First-principles data

formula & space group & case & method & remark & result \\
\hline
gas-phase dissociation Zn(O2CH)⁺ → Zn + O2CH⁺ (rearranged) & - & - & ωB97M-V//ωB97X-D3(BJ) & not checked against measurements & energy change on dissociation at 0 K 1.36 eV \\
missing N atom near the interface of a Si$_4$O$_5$N$_2$ film on Si(001) & - & 2.1 Å from interface 1 in a-Si$_4$O$_5$N$_2$, coordinated by 3 Si & TASK & one site in one model; the defect moves or rebonds away from this site; includes a wider rearrangement of the stack; not converged with the cell's size; the same calculation in HSE06 missed its lab check & effective U for charge state 0 0.23 eV \\
the Σ3 (44-5)/(-2-27)[1-10] asymmetric tilt grain boundary in bcc Mo & - & - & DFT-PBEsol & not checked against measurements & W$_{sep}$ 5.94 J/m² \\
otherwise H-covered GaN(0001) & - & reaction CH3* + H* → CH4(g) (recombinative desorption) at two neighbouring top atoms (B-CH3 and Ga-H), H on three top atoms in four, 1.05 nm² cell & transition-state theory on r²SCAN+rVV10 & this method missed its lab check on barriers & lg(k/s⁻¹), intermediate → TS, at 700 °C 1.2; lg(k/s⁻¹), intermediate → TS, at 900 °C 3.3; lg(k/s⁻¹), intermediate → TS, at 1100 °C 4.8 \\
fcc Ir Σ9 (114)[1-10] symmetrical tilt grain boundary with Al impurity & - & Ir-site substitution, d = 2.7 Å from the GB plane, GB area per solute 1.25 nm² & DFT-r2SCAN & this method missed its lab check & ΔE$_{seg}$ (bulk Ir substitutional reference, negative = exothermic segregation) -0.21 eV \\
cubic diamond (carbon) & - & Mg at an interstitial site, [defect] = 1×10²⁰ cm⁻³, q = +2, ignoring scattering from mobile carriers & HSE06 (partly with r²SCAN force constants) + T-matrix and Boltzmann transport & the same calculation in r2SCAN missed its lab check on dopants that give free carriers; from a small supercell, whose images affect the defect strongly & phonon thermal conductivity k$_{ph}$ at 300 K for a Casimir length of 20 nm 56.3 W/(m K); phonon thermal conductivity k$_{ph}$ at 300 K for a Casimir length of 100 nm 132 W/(m K); phonon thermal conductivity k$_{ph}$ at 300 K for a Casimir length of 1000 nm 258 W/(m K) \\
orthorhombic Ca1 Cd1 Pt1 & Pnma, no. 62 & r2SCAN cell and atomic positions, with c > a > b & r²SCAN + spin-orbit coupling + Boltzmann transport with a constant mean free path & the same calculation in r2SCAN missed its lab check & Hall carrier concentration n$_H$ at 295 K (from the magnitude of the mean R$_H$) 5.58 ×10²² cm⁻³; ratio of Hall mobility to mean free path (in nm) at 295 K 0.586 cm²/Vs \\
clean NiAl(110) surface & - & reaction HfCl4 → HfCl3* + Cl* at a full inhibitor layer of aniline (bound by aniline → C6H6N* + ½ H2; 4.3 per nm²), 0.92 nm² surface unit cell, gas-phase pressure of 10 Pa & transition-state theory on rev-vdW-DF2//r²SCAN+rVV10 & not checked against measurements; the inhibitors move aside, over an unknown barrier; the top may be a constrained point on the way into the layer; with estimated vibrations & E$_a$(from adsorbed state, 250 °C) in the Arrhenius rate law 1.26 eV; log10 of the rate constant from the adsorbed state in s⁻¹ at 250 °C 0.3; log10 of the reverse rate constant in s⁻¹ at 250 °C 7.6; log10 of forward reaction events per site per second at 250 °C, disregarding the reverse reaction -10.1 \\
amorphous InGaZnO4 (cooled at 3 K/ps) & - & O atom (neighbours Ga at 1.82 Å (which has 4 O), Ga at 1.88 Å (4 O), In at 2.22 Å (6 O); 1.54 Å from the defect) at an O vacancy holding one H (charge +1; as H on metal; the missing O was bonded to 2 Ga and 1 Zn; nearest metals Ga at 1.8 Å, Ga at 2.0 Å, Zn at 2.7 Å, Zn at 2.9 Å and Zn at 3.2 Å) & LAK on r²SCAN geometries & such values missed their lab check; a learned potential made the glass & ¹⁷O quadrupolar coupling constant C_Q 3.33 MHz; electric-field-gradient (EFG) asymmetry η 0.45 \\
hydrogenated amorphous silicon carbonitride (a-SiCN:H, 39 at.% H, Si$_{36}$N$_{22}$C$_{28}$H$_{54}$ cell) & - & reaction Si-H + H2O → Si-OH + H2 of one molecule with one Si-H bond, at the bond site of the lowest-energy saddle point identified & rev-vdW-DF2 on r²SCAN+rVV10 geometries & barely checked against measurements; the glass is a bond-switching model; probably about 0.2 eV too low, to judge by coupled cluster on molecules & ΔE‡ relative to the molecule's lowest minimum beside the bond 1.48 eV \\
[RuO$_4$]⁻ dissolved in water & - & tetrahedral, doublet & ωB97M-V/SMD//B3LYP-D4 with no outer waters & - & Ru–oxo bond order (Wiberg) 1.24 \\
a shorted capacitor of tetragonal (P4mm) PbTiO3 (001) between Ir-ended IrAl(001) electrodes & - & 17 cation planes thick, ending in PbO, CsCl-type IrAl strained to fit the film, abrupt single-domain model, at the interface that the polarization points away from & r²SCAN+rVV10 & not checked against measurements; the electrode is strained by up to 8.3% & density of atomic contacts across the interface between film-side O and electrode-side Ir 6.6 per nm²; d$_{min}$(O_film–Ir_electrode) 1.94 Å; average O–Ir contact length (O in the film, Ir in the electrode) 1.94 Å; density of atomic contacts across the interface between film-side Pb and electrode-side Ir 6.6 per nm²; d$_{min}$(Pb_film–Ir_electrode) 2.73 Å; average Pb–Ir contact length (Pb in the film, Ir in the electrode) 2.73 Å \\